First-principles data

Crystal  Case  Method  Remark  Thermodynamically stable charge state for E<sub>F</sub> at the In<sub>0.5</sub>Ga<sub>0.5</sub>As valence band maximum [e]  Charge state with the lowest formation energy for E<sub>F</sub> at the CBM of In<sub>0.5</sub>Ga<sub>0.5</sub>As [e]
near-interface V_O at the cation-terminated In<sub>0.5</sub>Ga<sub>0.5</sub>As(001)/Al<sub>2</sub>O<sub>3</sub> interface  5.8 Å into the amorphous Al2O3 from interface 2, the lower cation-terminated (001) face of In0.5Ga0.5As against Al2O3, at a site bonded to 3 Al  HISS  one site in one model; shallow levels aren't counted; a nearby site is lower; a lower state of another sort isn't counted; a lower structure may be missing  2  0.00